DFT results

hexagonal C1 Ga2 Mo2 in P6₃/mmc, aluminum on the molybdenum site (AlMo), 1 out of 16 / HSEsol / density of states within about 0.4 eV of the Fermi energy: 0.288 states/eV per atom
tetragonal Ag1 Ti2 in I4/mmm / rMS-RPBEl / density of states within about 0.4 eV of the Fermi energy: 0.730 states/eV per atom
trigonal Sn5 Te7 in P3̄m1 / rVV10 / density of states within about 0.4 eV of the Fermi energy: 0.601 states/eV per atom / elastic stiffness constant C11: 47.59 GPa / elastic stiffness constant C12: 34.06 GPa / elastic stiffness constant C13: 33.65 GPa / elastic stiffness constant C33: 40.70 GPa / elastic stiffness constant C44: 0.93 GPa
tetragonal Ga5 Mn1 Zr1 in P4/mmm, tantalum on the zirconium site (TaZr), 1 out of 4 / r2SCAN / density of states within about 0.4 eV of the Fermi energy: 0.389 states/eV per atom / electron spin polarization in an energy window around EF: -3.99 % / cell spin magnetic moment: 9.34 Bohr magnetons / largest local spin magnetic moment μ_spin: 2.852 Bohr magnetons
rhombohedral C1 N4 Nb1 Ti4 in R3̄m, phosphorus on the nitrogen site (PN) (next to 6 Ti), 25% P doping / optB88-vdW / density of states within about 0.4 eV of the Fermi energy: 0.460 states/eV per atom
elpasolite Rb₂NaNiF₆, cobalt on the nickel site (CoNi), 1 out of 4 / r2SCAN (remark: doubtful: the cells may differ in a second way, such as a distortion that only some of them made, so their differences needn't come from the stated change) / density of states within about 0.4 eV of the Fermi energy: 0.215 states/eV per atom / electron spin polarization in an energy window around EF: -94.51 %
orthorhombic Cu1 Hf1 Pd2 in Pmmn, zirconium on the hafnium site (ZrHf), 1 out of 8 / HSE06 / density of states within about 0.4 eV of the Fermi energy: 0.326 states/eV per atom
trigonal C4 Mo1 Ta2 W1 in P3m1, niobium on the tantalum site (NbTa) (site 1 of 2), 1 out of 8 / r2SCAN+SOC / density of states within about 0.4 eV of the Fermi energy: 0.464 states/eV per atom
tetragonal Ni1 Pt1 Ti1 Zn1 in I4̄m2, neutral zinc vacancy (VZn), cell size N_atoms = 32 / BEEF-vdW (remark: doubtful: the average over energy may be far from the value at the Fermi level itself, and can even change the other way) / density of states within about 0.4 eV of the Fermi energy: 0.558 states/eV per atom
trigonal Ba1 Pd2 Sr1 Zn2 in P3̄m1, neutral strontium-on-barium antisite defect (SrBa), cell size N_atoms = 24 / HSE06 / density of states within about 0.4 eV of the Fermi energy: 0.335 states/eV per atom
hexagonal As1 Sb1 Sc2 in P6₃/mmc, neutral lithium interstitial (Liᵢ), cell size N_atoms = 32 / rMS-RPBEl / density of states within about 0.4 eV of the Fermi energy: 0.306 states/eV per atom
hexagonal Co1 Ni6 Pt1 in P6̄m2 / PBEsol / density of states within about 0.4 eV of the Fermi energy: 1.490 states/eV per atom / electron spin polarization in an energy window around EF: -66.04 % / GH: 86.04 GPa / VRH-averaged elastic modulus E: 230.2 GPa / maximum zone-centre vibrational frequency of the computational cell: 294.8 cm^-1 / largest local spin magnetic moment μ_spin: 1.881 Bohr magnetons